| compound | symmetry | system | method | remark | highest zone-center phonon [cm-1] |
|---|---|---|---|---|---|
| LiLuC2O6 | R-3 | +1.6% uniaxial strain along [0001] | GGA-PBEsol | without LO-TO splitting | 1431 |
| Ag2Cu2InSn | I4mm | on the lattice of Pd2Cu2InSn | GGA-PBEsol | without LO-TO splitting | 224 |
| PbBiO2Br | I4mm | - | GGA-PBEsol | without LO-TO splitting | 416 |
| Cu2CdGeSe3Te | Cm | - | MACE-MPA-0 (machine-learned potential) | without LO-TO splitting | 225 |
| Ba3Ca2SnS6 | C2 | - | r²SCAN | without LO-TO splitting | 256 |
| Ta2WNi | P4/mmm | - | DFT-LDA | without LO-TO splitting | 203 |
| AgGaSnO4 | I-4 | - | SevenNet-0 (machine-learned potential) | without LO-TO splitting | 707 |
| In2PdNi | P4/mmm | - | HSE | without LO-TO splitting | 188 |
| Cu3AgCl4 | I-42m | +1.6% biaxial strain in the (001) plane | DFT-LDA | without LO-TO splitting | 264 |
| WO2Cl2 | Pmc2_1 | -3% biaxial strain in the (100) plane | r²SCAN+rVV10 | without LO-TO splitting | 1062 |
| TiSiO4 | P63mc | - | r²SCAN | without LO-TO splitting | 1149 |
| SrPdSi3 | I4mm | - | HSE | without LO-TO splitting | 366 |
| YAgZnAl2 | I4mm | on the lattice of YCuZnAl2 | r²SCAN | without LO-TO splitting | 338 |
| TlAsSe2 | R3m | - | HSE | without LO-TO splitting | 215 |
| CuSeO3 | P-1 | at 6 GPa | r²SCAN+D3(BJ) | not the ground state; without LO-TO splitting | 829 |
| Rb2InBiI6 | R3 | at 2 GPa | HSE | without LO-TO splitting | 126 |